DFT results

[MACE-MPA-0 (machine-learned potential)] MoIrCoNi (Pmmm), [100]–[001] shear strain: +4.5%: energy relative to the unstrained structure = 10.57 meV per atom, shear stress τ = 5.885 GPa